Simulation summary

Formula	Symmetry	System	Theory	Remark	Result
Zr$_2$GaSb$_3$	P$\bar{4}$m2	Sn-for-Ga substitution, site fraction 1/4	rVV10	-	D(E) averaged from about 0.4 eV below to about 0.4 eV above E$_F$ 0.409 states/eV per atom
SrRuRhSi$_2$(1 0 0) surface	I$\bar{4}$m2	8.3 Å thin film	DFT (LDA)	-	workfunction 3.84 eV
Pd$_2$Ni$_3$GeSi$_3$	Amm2	neutral vacant Ge site, pure-element reservoirs, 36-atom supercell	DFT-PBEsol	-	formation energy E$_f$ -0.18 eV
La4CoBi2	Cmmm	-	DFT-r2SCAN	-	bulk modulus 45 GPa
Hg$_3$S$_2$F$_2$	I2$_1$3	O-for-F substitution, 25% O substitution	DFT-HSE06	doubtful: the run may have ended in a false, metastable or unconverged electronic or spin state	calculated widest band gap in the vicinity of the Fermi level 1.074 eV; calculated energy of the lowest unoccupied state relative to the highest occupied state 0.000 eV
HfZr$_3$Sn$_2$N$_2$	P3m1	Ti-for-Zr substitution (site 1 of 3), site fraction 1/12	DFT-PBEsol	doubtful	D(E) averaged from about 0.4 eV below to about 0.4 eV above E$_F$ 0.484 states/eV per atom
CdHgSSe(11$\bar{2}$0) surface	P3m1	6.4 Å thin film	DFT (LDA)	-	CBM depth below vacuum 4.12 eV
AlB2-type magnesium diboride	-	Re-for-Mg substitution, site fraction 1/24	SevenNet-l3i5 (machine-learned potential)	-	substitution energy -1.31 eV
Y2RhPd	P4/mmm	-	r²SCAN+SOC	-	D(E) averaged from about 0.4 eV below to about 0.4 eV above E$_F$ 0.537 states/eV per atom
PtOF$_2$	Pca2$_1$	2D sheet, 1L nanosheet	DFT-r2SCAN	-	CBM depth below vacuum 8.16 eV
InSn$_2$Te$_4$(1 1 0) surface	I$\bar{4}$2d	7.4 Å thin film	DFT-PBEsol	-	workfunction 4.79 eV
Cd$_5$Zn$_3$S$_7$Se	P3m1	Cl-for-S substitution (site 5 of 7), site fraction 1/21	DFT-PBEsol	-	substitution energy 0.94 eV